{"compound": "GeSiO4", "space_group": "P2_1", "method": "PBEsol", "atomic volume [Å^3/atom]": 14.8}